When Sc2CuZn3 in R-3m is calculated with rSCAN, the density of electronic states g(E) within roughly 0.2 eV on either side of the Fermi level is 0.595 states/eV per atom.